Relaxed structures from a DFT study of an O vacancy near the interface of HfO2 on In-terminated InP(001)

They can include metastable forms and reference structures, such as a clean host or a free molecule. Learned potentials proposed many of the starting structures, and made any amorphous part.

A periodic cell (H2Hf40In48O90P40, charge -1, net moment 1 μB), relaxed in r2SCAN:
220
Lattice="11.8136 0 0 0 11.8136 0 -0.8021 0.7051 27.9106" pbc="T T T"
In 9.291 5.428 0.127
O 1.249 1.655 0.194
In 11.56 8.814 0.261
In 5.298 9.182 0.263
H 9.613 10.471 0.313
In 8.757 0.172 0.611
In 11.462 3.168 0.696
In 2.695 0.1 1.092
P 7.065 4.6 1.454
P 9.91 7.514 1.635
P 3.922 7.553 1.616
P 1.245 4.85 1.713
P 6.901 10.565 1.74
P 4.228 1.933 1.784
P 0.977 10.383 1.949
P 9.977 1.74 2.134
In 5.537 6.058 2.979
In 8.445 9.06 3.111
In 2.626 3.351 3.228
In 11.448 6.16 3.193
In 5.545 0.243 3.272
In 8.35 3.289 3.266
In 2.591 8.953 3.312
In 11.449 0.169 3.445
P 6.979 7.541 4.574
P 1.2 1.746 4.692
P 4.137 4.739 4.712
P 9.942 4.698 4.692
P 9.902 10.464 4.739
P 4.042 10.551 4.71
P 6.995 1.718 4.762
P 1.077 7.566 4.783
In 11.433 3.177 6.128
In 5.567 9.04 6.115
In 2.6 0.241 6.204
In 8.5 0.211 6.184
In 5.528 3.215 6.208
In 2.618 6.136 6.211
In 8.464 6.16 6.159
In 11.432 9.072 6.228
P 10.007 1.668 7.646
P 1.089 4.657 7.615
P 7.038 10.511 7.623
P 4.06 1.734 7.673
P 7.026 4.67 7.684
P 4.087 7.63 7.673
P 9.955 7.591 7.673
P 1.101 10.585 7.673
In 5.579 12.032 9.048
In 2.543 3.214 9.112
In 8.528 3.157 9.105
In 11.462 6.128 9.127
In 2.592 9.11 9.136
In 5.552 6.153 9.171
In 8.529 9.087 9.155
In 11.448 12.022 9.203
P 4.104 10.614 10.549
P 7.065 1.632 10.554
P 1.1 1.761 10.63
P 10.022 4.611 10.576
P 3.98 4.705 10.6
P 1.091 7.644 10.608
P 7.079 7.606 10.631
P 10.022 10.488 10.7
In 5.524 3.147 11.898
In 5.605 9.168 12.007
In 2.632 12.099 12.004
In 8.549 6.037 12.063
In 2.55 6.228 12.13
In 8.541 12.015 12.114
In 11.462 3.22 12.168
In -0.354 8.985 12.269
P 6.99 4.534 13.358
P 4.159 1.685 13.53
P 4.124 7.778 13.494
P 1.269 10.612 13.506
P 9.887 1.78 13.585
P 7.052 10.527 13.62
P 1.026 4.818 13.665
P 9.999 7.36 13.696
In 2.927 3.531 14.673
In 5.7 6.204 14.685
In 11.286 11.892 14.737
In 8.419 8.877 15.016
In 2.903 9.384 15.052
In 5.706 12.126 15.075
In 8.277 3.182 15.189
O 10.269 10.093 15.229
O 4.095 5.157 15.574
In -0.439 6.115 15.567
O 7.123 7.186 15.898
O 6.937 1.646 16.02
O 4.319 10.67 16.057
H 1.933 8.559 16.221
O 2.458 3.25 16.692
O -0.226 11.83 16.798
O 10.691 4.698 16.97
O 11.242 7.767 16.988
O 1.135 5.764 17.059
Hf 10.74 9.814 17.121
O 8.61 9.082 17.17
Hf 3.151 5.202 17.349
O 4.848 1.228 17.756
Hf 8.945 4.139 17.837
O 6.703 11.327 17.762
O 9.04 2.012 17.897
O 3.159 7.176 17.896
Hf 7.331 7.44 17.905
O 6.983 3.802 18.035
Hf 4.718 10.952 17.982
Hf 6.966 1.612 18.155
Hf 3.045 2.036 18.241
O 0.745 9.468 18.237
O 0.671 2.351 18.316
O 5.83 8.825 18.253
O 9.733 11.115 18.308
Hf 10.864 1.057 18.435
O 4.228 3.887 18.384
Hf 1.002 7.455 18.355
O 2.793 11.78 18.486
Hf 0.224 4.242 18.56
O 5.784 6.328 18.703
O 8.601 5.947 18.794
Hf 8.01 10.3 19
O 1.96 5.094 19.204
O 10.199 3.787 19.335
Hf 4.385 7.729 19.414
O 8.323 8.251 19.515
Hf 5.733 4.455 19.601
O 3.971 9.793 19.562
O 0.32 11.704 19.612
Hf 1.83 10.366 19.723
O 6.124 2.514 19.928
O 7.672 12.297 19.876
O -0.401 7.078 19.97
O 2.145 8.141 20.025
O 3.029 2.505 20.168
O 10.405 1.432 20.551
O 4.099 5.525 20.609
Hf 9.423 6.889 20.553
O 9.506 10.186 20.598
O 0.32 4.1 20.701
O 6.741 9.894 20.659
O 4.961 12.098 20.749
Hf 2.269 4.359 21.163
Hf 10.98 11.45 21.322
Hf 6.734 1.371 21.441
Hf 10.289 3.306 21.357
O 4.856 7.984 21.421
O 0.557 9.849 21.415
O 6.47 4.965 21.52
Hf 4.924 10.22 21.494
O 9.283 5.131 21.566
O 2.826 11.061 21.551
Hf 3.355 1.272 21.78
Hf 0.998 7.763 21.78
O 8.234 2.71 21.995
Hf 8.217 9.908 22.066
O 8.486 7.881 22.249
O 1.982 2.731 22.345
O 1.864 5.966 22.43
Hf 5.008 6.132 22.395
O 4.973 2.113 22.56
O 0.503 12.252 22.632
O 6.715 11.395 22.659
O 9.627 11.245 22.844
O -0.528 7.649 22.933
Hf 7.852 4.499 23.14
O 2.223 8.687 23.127
O -0.592 3.359 23.168
O 3.959 4.56 23.203
Hf 1.665 10.665 23.322
O 4.597 10.127 23.478
O 2.767 0.775 23.798
O 6.591 6.081 23.819
Hf 0.8 2.055 23.928
O 9.153 5.849 24.132
O 8.103 9.726 24.137
O 4.089 6.837 24.199
O 6.563 3.26 24.331
O -0.047 9.982 24.287
Hf 4.601 2.99 24.447
Hf 8.149 7.639 24.428
Hf 2.324 5.638 24.517
O 8.969 3.346 24.567
Hf 6.296 10.784 24.63
O 10.882 0.845 24.728
O 2.255 3.547 24.729
O 0.277 5.883 24.763
O 6.124 8.463 24.763
Hf 9.894 10.743 24.794
Hf -0.039 8.007 24.922
Hf 3.747 8.788 24.928
O 5.31 0.857 24.972
Hf 10.527 4.575 24.993
O 2.463 10.365 25.187
O 9.836 8.489 25.327
O 7.989 11.899 25.307
O 2.028 7.567 25.479
Hf 7.801 2.058 25.58
O -0.011 3.118 25.73
Hf 5.609 6.564 25.747
Hf 3.47 12.066 25.822
O 4.968 4.646 25.945
O 1.48 1.149 25.997
O 4.862 10.39 26.115
O 7.526 6.806 26.295
O 3.764 2.356 26.413
Hf -0.621 1.154 26.628
Hf 1.863 3.192 26.713
O 2.201 5.164 26.742
O 4.396 7.818 26.712
O 10.652 11.023 26.725
O 9.385 1.938 26.923
O 10.026 4.976 26.9
O 0.079 8.171 27.072
O 6.75 2.271 27.276
In 1.745 7.026 27.684
In 5.147 3.514 27.817
O 3.201 11.565 27.78

A periodic cell (H2Hf40In48O90P40, charge +2), relaxed in r2SCAN:
220
Lattice="11.8136 0 0 0 11.8136 0 -0.8021 0.7051 27.9106" pbc="T T T"
O 1.295 1.645 0.197
In 9.155 5.614 0.151
In 11.67 8.855 0.277
In 5.293 9.294 0.26
H 9.823 10.512 0.542
In 8.848 0.191 0.624
In 11.576 3.178 0.774
In 2.732 0.159 1.13
P 7.187 4.529 1.489
P 10.058 7.479 1.65
P 4.029 7.568 1.615
P 1.373 4.883 1.666
P 6.988 10.569 1.707
P 4.325 1.936 1.824
P 1.075 10.376 1.991
P 10.06 1.76 2.158
In 5.678 6.095 2.985
In 8.509 9.03 3.085
In 2.7 3.368 3.233
In 11.593 6.115 3.229
In 5.649 0.229 3.285
In 2.702 8.945 3.341
In 8.463 3.263 3.367
In 11.535 0.172 3.466
P 7.097 7.532 4.604
P 1.311 1.733 4.704
P 4.262 4.732 4.683
P 10.079 4.683 4.743
P 9.986 10.424 4.709
P 4.161 10.533 4.735
P 7.091 1.674 4.801
P 1.196 7.541 4.805
In 2.71 0.225 6.22
In 5.619 3.194 6.213
In 11.574 3.152 6.178
In 2.745 6.104 6.223
In 8.58 6.138 6.189
In 5.672 9.022 6.154
In 11.523 9.049 6.222
In 8.596 11.958 6.202
P 10.104 1.629 7.639
P 4.178 1.705 7.702
P 1.257 4.613 7.674
P 7.13 4.633 7.689
P 4.21 7.581 7.7
P 10.073 7.564 7.696
P 7.153 10.461 7.684
P 1.201 10.556 7.67
In 8.625 3.106 9.098
In -0.234 6.087 9.134
In 2.69 9.067 9.119
In 5.689 12.005 9.084
In 2.72 3.179 9.196
In 5.668 6.095 9.196
In 8.627 9.003 9.206
In 11.54 11.993 9.183
P 4.208 10.551 10.55
P 7.183 1.609 10.608
P 1.181 1.725 10.635
P 10.098 4.575 10.579
P 1.226 7.584 10.614
P 4.205 4.631 10.729
P 7.191 7.496 10.705
P 10.131 10.451 10.701
In 5.69 9.085 12.005
In 2.713 12.04 11.958
In 5.761 3.103 12.097
In -0.205 3.266 12.138
In 2.685 6.174 12.144
In 8.618 11.919 12.104
In 8.65 5.919 12.159
In -0.243 8.934 12.222
P 4.182 1.641 13.509
P 4.286 7.663 13.537
P 1.413 10.498 13.47
P 10.129 1.634 13.552
P 7.107 10.474 13.626
P 7.306 4.364 13.741
P 1.087 4.844 13.673
P 10.047 7.395 13.674
In 2.943 3.478 14.637
In -0.32 11.743 14.743
In 5.794 6.074 14.81
In 8.443 8.833 15.047
In 2.943 9.201 15.045
In 5.593 11.963 14.995
In 8.441 2.424 15.2
O 10.3 10.062 15.255
In 11.315 6.17 15.526
O 4.081 5.115 15.576
O 6.776 1.542 15.968
O 7.217 7.112 15.984
H 1.837 8.415 16.125
O 4.259 10.596 16.056
O 2.396 3.212 16.637
O 10.42 4.686 16.762
O -0.239 11.843 16.812
O 11.126 7.769 17.03
O 0.952 5.716 17.066
O 8.546 9.138 17.2
Hf 10.675 9.832 17.156
Hf 3.03 5.164 17.289
O 8.98 2.164 17.39
O 4.777 1.246 17.748
O 6.609 11.348 17.761
O 6.9 3.825 17.929
Hf 8.835 4.295 17.874
O 3.054 7.13 17.86
Hf 7.274 7.514 17.971
Hf 4.643 10.946 17.971
Hf 6.807 1.648 18.126
Hf 2.964 2.047 18.218
O 5.729 8.85 18.242
O 0.698 9.48 18.197
O 9.627 11.223 18.239
O 0.577 2.414 18.263
O 4.146 3.916 18.343
Hf 0.911 7.467 18.345
Hf 10.797 1.098 18.378
Hf 0.091 4.271 18.529
O 2.722 11.8 18.45
O 5.728 6.363 18.707
O 8.527 6.004 18.892
Hf 7.949 10.383 19.001
O 1.862 5.04 19.149
O 10.031 3.737 19.273
Hf 4.276 7.725 19.379
O 3.868 9.799 19.533
O 0.232 11.743 19.546
Hf 5.629 4.501 19.585
O 8.279 8.328 19.558
Hf 1.747 10.404 19.692
O 7.634 0.631 19.774
O 6.038 2.572 19.883
O -0.459 7.119 19.976
O 2.076 8.147 19.988
O 2.947 2.527 20.137
O 10.332 1.481 20.492
O 0.181 4.139 20.632
O 4.003 5.519 20.584
Hf 9.379 6.972 20.642
O 9.409 10.317 20.571
O 6.67 10.008 20.669
O 4.917 12.122 20.746
Hf 2.152 4.367 21.115
Hf 10.919 11.518 21.295
Hf 6.663 1.431 21.431
Hf 10.197 3.332 21.381
O 4.802 7.986 21.363
O 0.473 9.894 21.368
Hf 4.809 10.22 21.433
O 6.402 4.983 21.502
O 2.746 11.118 21.501
O 9.232 5.181 21.581
Hf 3.298 1.312 21.767
Hf 0.949 7.814 21.756
O 8.178 2.758 21.991
Hf 8.156 9.994 22.081
O 1.882 2.759 22.299
O 8.429 7.951 22.276
O 1.769 5.983 22.382
Hf 4.94 6.138 22.367
O 4.928 2.163 22.525
O 0.432 12.3 22.612
O 6.783 11.552 22.69
O -0.579 7.677 22.908
O 9.624 11.24 22.856
O 2.255 8.777 23.001
O 11.121 3.37 23.157
Hf 7.801 4.539 23.157
O 3.895 4.575 23.206
Hf 1.587 10.706 23.294
O 4.615 10.182 23.419
O 2.722 0.81 23.755
O 6.521 6.1 23.807
Hf 0.703 2.103 23.91
O 4.017 6.841 24.149
O 8.027 9.768 24.144
O 9.072 5.899 24.189
O 6.531 3.263 24.31
O -0.094 9.984 24.28
Hf 4.572 3.024 24.434
Hf 2.214 5.666 24.448
Hf 8.047 7.693 24.439
O 8.917 3.401 24.612
Hf 6.249 10.859 24.622
O 10.819 0.88 24.737
O 2.132 3.58 24.684
O 0.145 5.89 24.802
O 6.024 8.473 24.751
Hf 3.705 8.823 24.832
Hf 9.85 10.767 24.814
Hf -0.144 8.011 24.925
O 5.263 0.899 24.958
O 2.429 10.4 25.127
Hf 10.382 4.649 25.181
O 1.938 7.612 25.306
O 9.748 8.522 25.361
O 7.956 11.902 25.372
Hf 7.76 2.066 25.594
Hf 5.499 6.568 25.713
O -0.117 3.198 25.799
Hf 3.407 12.105 25.783
O 1.417 1.212 25.925
O 4.984 4.633 25.964
O 4.807 10.412 26.084
O 7.405 6.869 26.311
O 3.701 2.397 26.375
Hf -0.637 1.172 26.634
O 4.201 7.779 26.645
Hf 1.825 3.254 26.668
O 2.208 5.226 26.657
O 10.666 11.037 26.723
O 9.354 1.941 26.934
O 9.812 5.052 27.115
O 0.143 8.199 27.056
O 6.738 2.258 27.29
In 1.929 7.148 27.553
O 3.162 11.62 27.743
In 5.145 3.493 27.822

A periodic cell (H2Hf40In48O90P40, charge +1, net moment 1 μB), relaxed in r2SCAN:
220
Lattice="11.8136 0 0 0 11.8136 0 -0.8021 0.7051 27.9106" pbc="T T T"
O 1.274 1.659 0.172
In 9.108 5.601 0.204
In 11.622 8.854 0.212
In 5.224 9.348 0.306
H 9.714 10.512 0.428
In 8.789 0.202 0.627
In 11.54 3.163 0.77
In 2.679 0.189 1.141
P 7.122 4.525 1.5
P 1.322 4.901 1.641
P 10.02 7.512 1.632
P 3.967 7.589 1.61
P 6.933 10.603 1.734
P 4.283 1.953 1.834
P 1.001 10.395 1.95
P 9.999 1.772 2.158
In 5.621 6.118 2.974
In 8.461 9.053 3.087
In 2.649 3.402 3.221
In 11.548 6.139 3.211
In 5.594 0.262 3.31
In 2.625 8.973 3.32
In 8.402 3.278 3.369
In 11.478 0.183 3.454
P 7.029 7.565 4.584
P 1.245 1.764 4.674
P 10.012 4.719 4.716
P 4.197 4.773 4.671
P 9.923 10.457 4.704
P 4.081 10.561 4.715
P 7.032 1.711 4.813
P 1.128 7.575 4.789
In 11.495 3.178 6.149
In 5.598 9.058 6.135
In 8.54 0.184 6.206
In 2.634 0.256 6.2
In 5.551 3.241 6.207
In 2.677 6.144 6.212
In 8.51 6.175 6.167
In 11.457 9.081 6.215
P 10.049 1.664 7.638
P 1.155 4.659 7.625
P 1.126 10.597 7.649
P 4.088 1.753 7.661
P 7.059 4.689 7.669
P 4.127 7.636 7.679
P 9.986 7.608 7.667
P 7.071 10.509 7.654
In 5.597 0.242 9.046
In 2.597 3.211 9.141
In 8.559 3.164 9.077
In 11.488 6.13 9.106
In 2.606 9.116 9.119
In 5.591 6.156 9.177
In 8.559 9.07 9.18
In 11.483 12.021 9.199
P 7.087 1.671 10.54
P 4.113 10.627 10.522
P 1.129 1.754 10.635
P 10.039 4.615 10.558
P 4.044 4.705 10.626
P 1.099 7.647 10.58
P 7.107 7.588 10.657
P 10.067 10.479 10.698
In 5.576 3.158 11.951
In 5.609 9.179 11.976
In 8.539 11.999 12.041
In 2.641 12.075 12.011
In -0.292 3.268 12.14
In 8.595 6.03 12.087
In 2.538 6.216 12.096
In -0.332 8.95 12.28
P 4.082 7.795 13.413
P 4.162 1.688 13.524
P 9.97 1.72 13.506
P 7.031 4.564 13.474
P 1.296 10.57 13.53
P 7.044 10.579 13.555
P 1.025 4.849 13.661
P 9.988 7.37 13.727
In 2.904 3.527 14.644
In 5.636 6.288 14.669
In 11.284 11.81 14.728
In 8.229 2.853 14.983
In 8.355 8.923 14.976
In 2.961 9.362 15.073
In 5.671 12.106 15.052
O 10.182 10.091 15.263
O 4.063 5.167 15.533
In 11.284 6.068 15.608
O 6.821 7.594 15.775
O 6.991 1.537 16.041
O 4.403 10.647 16.064
H 2.073 8.572 16.326
O 2.508 3.175 16.671
O 10.836 4.309 16.71
O -0.266 11.744 16.79
O 11.283 7.767 16.963
O 1.096 5.755 17.085
O 8.622 5.96 17.136
O 8.631 9.099 17.247
Hf 10.715 9.759 17.151
Hf 3.145 5.15 17.325
Hf 9.005 4.112 17.604
O 4.975 1.187 17.773
O 9.128 1.923 17.826
Hf 7.425 7.373 17.755
O 3.234 7.092 17.933
O 6.83 11.276 17.885
Hf 4.83 10.893 17.997
O 7.102 3.723 18.107
Hf 7.083 1.539 18.244
Hf 3.171 2.005 18.209
O 0.737 9.488 18.245
O 0.632 2.346 18.296
O 4.329 3.876 18.308
Hf 1.041 7.481 18.337
O 5.877 8.853 18.272
Hf 10.92 1.01 18.396
O 2.87 11.763 18.435
Hf 0.201 4.228 18.494
O 9.849 10.983 18.567
O 5.956 6.306 18.768
O 2.01 4.917 19.135
Hf 8.058 10.115 19.075
O 10.063 4.151 19.265
Hf 4.5 7.722 19.383
O 8.47 7.798 19.511
Hf 5.772 4.414 19.599
O 4.017 9.788 19.569
O 0.409 11.774 19.65
Hf 1.871 10.399 19.678
O -0.24 7.089 19.945
O 6.181 2.46 19.953
O 2.204 8.172 19.997
O 7.765 12.212 20.028
O 3.104 2.493 20.135
O 10.39 1.486 20.477
O 0.28 4.064 20.623
O 4.107 5.444 20.594
O 6.764 9.782 20.686
O 9.534 9.806 20.757
O 4.992 12.075 20.759
Hf 2.236 4.297 21.087
Hf 9.684 7.189 21.074
Hf 10.899 11.418 21.212
Hf 10.233 3.377 21.268
O 4.843 7.946 21.415
O 0.544 9.862 21.356
Hf 6.762 1.368 21.493
Hf 4.915 10.203 21.494
O 2.819 11.055 21.524
O 6.459 4.931 21.551
O 9.292 5.284 21.632
Hf 1.035 7.78 21.655
Hf 3.362 1.257 21.756
O 8.238 2.781 21.998
Hf 8.136 9.961 22.175
O 1.918 2.671 22.257
O 1.807 5.951 22.345
Hf 4.975 6.095 22.368
O 8.312 7.947 22.458
O 4.957 2.102 22.569
O 11.088 7.648 22.584
O 0.354 12.218 22.583
O 6.623 11.374 22.693
O 9.528 11.341 22.786
O 11.127 3.349 23.07
Hf 7.849 4.557 23.14
O 2.163 8.695 23.083
O 3.908 4.537 23.23
Hf 1.578 10.681 23.237
O 4.537 10.117 23.475
O 2.669 0.735 23.726
Hf 0.66 2.084 23.818
O 6.514 6.073 23.857
O 4.007 6.823 24.147
O 9.062 5.928 24.234
O 8.037 9.795 24.248
O -0.183 9.956 24.173
O 6.561 3.226 24.324
Hf 4.605 2.986 24.438
Hf 2.209 5.646 24.392
Hf 8.019 7.699 24.542
O 8.96 3.434 24.621
O 2.065 3.574 24.629
O 10.757 0.911 24.71
O 0.109 5.945 24.686
Hf 6.185 10.815 24.68
O 6.016 8.488 24.829
Hf 9.842 10.839 24.757
Hf -0.129 8.036 24.908
Hf 3.642 8.791 24.869
O 5.173 0.836 24.963
O 2.332 10.358 25.138
Hf 10.374 4.704 25.212
O 1.919 7.562 25.334
O 7.903 11.969 25.319
O 9.774 8.457 25.372
Hf 7.806 2.111 25.615
Hf 5.464 6.528 25.721
O -0.157 3.21 25.772
Hf 3.321 12.072 25.759
O 1.363 1.205 25.883
O 4.981 4.595 25.987
O 4.716 10.377 26.126
O 3.657 2.382 26.348
O 7.351 6.838 26.377
Hf -0.648 1.19 26.609
Hf 1.79 3.248 26.608
O 2.164 5.207 26.628
O 4.147 7.708 26.664
O 10.637 11.052 26.673
O 9.368 1.983 26.973
O 0.145 8.238 26.986
O 9.796 5.084 27.139
O 6.718 2.258 27.289
In 1.934 7.134 27.53
O 3.085 11.644 27.745
In 5.101 3.462 27.826

A periodic cell (H2Hf40In48O90P40), relaxed in r2SCAN:
220
Lattice="11.8136 0 0 0 11.8136 0 -0.8021 0.7051 27.9106" pbc="T T T"
In 9.177 5.593 0.128
O 1.287 1.629 0.212
In 11.671 8.837 0.277
In 5.298 9.282 0.269
In 8.866 0.2 0.631
H 9.864 10.526 0.631
In 11.588 3.182 0.757
In 2.734 0.149 1.125
P 7.179 4.546 1.46
P 10.04 7.477 1.63
P 4.022 7.57 1.61
P 1.364 4.898 1.664
P 6.989 10.584 1.689
P 4.309 1.952 1.798
P 1.064 10.382 1.976
P 10.057 1.794 2.151
In 5.679 6.11 2.969
In 8.51 9.052 3.069
In 2.696 3.386 3.223
In 11.577 6.131 3.219
In 5.644 0.251 3.26
In 8.45 3.3 3.343
In 2.697 8.963 3.327
In 11.528 0.192 3.443
P 7.083 7.565 4.575
P 1.295 1.759 4.676
P 10.05 4.719 4.725
P 4.253 4.763 4.659
P 9.978 10.454 4.685
P 4.144 10.567 4.704
P 7.079 1.71 4.761
P 1.175 7.573 4.776
In 11.546 3.177 6.148
In 5.659 9.061 6.127
In 8.588 0.194 6.171
In 2.692 0.257 6.202
In 5.617 3.229 6.188
In 2.728 6.144 6.194
In 8.562 6.189 6.179
In 11.514 9.082 6.21
P 4.161 1.748 7.649
P 10.092 1.663 7.614
P 1.211 4.665 7.61
P 7.131 10.521 7.625
P 1.178 10.599 7.646
P 7.114 4.68 7.654
P 4.177 7.638 7.657
P 10.047 7.621 7.676
In 5.683 0.251 9.049
In 2.673 3.225 9.112
In 8.61 3.152 9.076
In 5.636 6.148 9.149
In 11.545 6.123 9.111
In 2.675 9.126 9.112
In 8.62 9.111 9.173
In 11.512 12.019 9.19
P 4.199 10.617 10.52
P 7.163 1.665 10.551
P 1.192 1.765 10.561
P 10.104 4.6 10.56
P 4.101 4.712 10.625
P 7.163 7.589 10.594
P 1.168 7.654 10.566
P 10.071 10.538 10.726
In 5.667 3.186 11.97
In 8.629 6.043 12.049
In 5.685 9.134 11.974
In 2.693 12.102 11.954
In -0.192 3.244 12.134
In 2.621 6.25 12.102
In -0.286 8.988 12.221
In 8.616 12.092 12.215
P 1.38 10.549 13.445
P 4.181 1.692 13.492
P 7.116 4.636 13.501
P 4.171 7.789 13.474
P 10.211 1.786 13.649
P 1.086 4.888 13.643
P 7.124 10.444 13.605
P 10.066 7.379 13.662
In 7.729 2.262 14.328
In 2.917 3.506 14.628
In 5.677 6.231 14.727
In -0.328 11.817 14.752
In 8.442 8.809 15.013
In 2.917 9.325 15.032
In 5.663 12.006 14.984
O 10.298 10.085 15.229
In 11.337 6.105 15.514
O 4.063 5.157 15.584
O 7.152 7.135 15.949
O 4.3 10.654 16.05
O 6.829 1.53 16.112
H 1.92 8.57 16.225
O 2.438 3.19 16.649
O 10.466 4.645 16.805
O -0.215 11.784 16.833
O 11.189 7.737 16.985
O 0.99 5.683 17.073
Hf 10.686 9.79 17.119
O 8.575 9.079 17.184
Hf 3.056 5.146 17.312
O 4.803 1.217 17.836
O 9.013 2.065 17.842
O 6.646 11.305 17.824
O 6.906 3.798 17.942
Hf 8.869 4.148 17.857
O 3.059 7.123 17.875
Hf 7.267 7.453 17.93
Hf 4.668 10.941 17.978
Hf 6.919 1.597 18.173
Hf 3 2.012 18.224
O 5.734 8.81 18.238
O 0.558 2.406 18.271
O 0.67 9.445 18.253
O 9.674 11.132 18.289
Hf 10.819 1.037 18.389
O 4.159 3.885 18.379
Hf 0.929 7.433 18.352
O 2.723 11.763 18.452
Hf 0.106 4.266 18.559
O 5.711 6.331 18.702
O 8.486 5.935 18.845
Hf 7.98 10.307 19.015
O 1.869 5.066 19.189
O 10.063 3.916 19.369
Hf 4.294 7.713 19.383
O 8.277 8.261 19.536
Hf 5.677 4.457 19.57
O 3.897 9.785 19.555
O 0.273 11.731 19.609
Hf 1.764 10.373 19.705
O 6.12 2.54 19.93
O 7.653 12.312 19.896
O -0.468 7.058 19.973
O 2.084 8.126 20.011
O 2.956 2.49 20.152
O 10.352 1.472 20.522
O 4.029 5.479 20.602
Hf 9.355 6.879 20.57
O 9.461 10.21 20.603
O 0.241 4.065 20.679
O 6.689 9.907 20.681
O 4.927 12.093 20.767
Hf 2.196 4.333 21.132
Hf 10.92 11.49 21.308
Hf 10.228 3.317 21.388
O 4.803 7.956 21.382
O 0.485 9.862 21.407
Hf 6.696 1.375 21.455
O 6.424 4.961 21.508
Hf 4.851 10.201 21.459
O 2.756 11.08 21.525
O 9.226 5.145 21.626
Hf 3.303 1.271 21.772
Hf 0.947 7.783 21.768
O 8.198 2.713 22.032
Hf 8.174 9.926 22.076
O 1.907 2.722 22.332
O 8.438 7.888 22.266
O 1.779 5.954 22.402
Hf 4.954 6.112 22.359
O 4.923 2.119 22.549
O 0.435 12.267 22.638
O 6.731 11.441 22.691
O -0.559 7.643 22.947
O 9.595 11.247 22.859
O 2.238 8.728 23.04
O 11.132 3.373 23.207
O 3.897 4.549 23.21
Hf 7.806 4.501 23.155
Hf 1.595 10.672 23.301
O 4.577 10.147 23.446
O 2.731 0.774 23.778
O 6.533 6.076 23.813
Hf 0.715 2.074 23.924
O 8.059 9.72 24.144
O 9.085 5.856 24.198
O 4.027 6.817 24.153
O 6.516 3.233 24.317
O -0.1 9.962 24.289
Hf 4.559 2.987 24.424
Hf 8.073 7.648 24.425
Hf 2.227 5.638 24.452
O 8.901 3.361 24.639
Hf 6.256 10.782 24.627
O 10.821 0.859 24.748
O 2.139 3.556 24.703
O 0.163 5.859 24.822
O 6.042 8.466 24.752
Hf 3.694 8.791 24.849
Hf 9.853 10.745 24.808
Hf -0.132 7.986 24.936
O 5.286 0.853 24.98
Hf 10.403 4.599 25.147
O 2.416 10.365 25.154
O 1.951 7.57 25.341
O 9.761 8.471 25.377
O 7.948 11.855 25.372
Hf 7.727 2.023 25.586
Hf 5.51 6.542 25.706
O -0.108 3.164 25.824
Hf 3.42 12.069 25.784
O 1.42 1.18 25.945
O 4.975 4.619 25.963
O 4.8 10.372 26.098
O 7.416 6.844 26.302
O 3.711 2.363 26.372
Hf -0.643 1.146 26.644
Hf 1.836 3.221 26.685
O 2.214 5.188 26.691
O 4.221 7.744 26.653
O 10.648 11.013 26.726
O 9.337 1.89 26.933
O 9.827 5.027 27.097
O 0.157 8.188 27.073
O 6.737 2.254 27.295
In 1.931 7.117 27.566
In 5.143 3.491 27.809
O 3.172 11.609 27.754
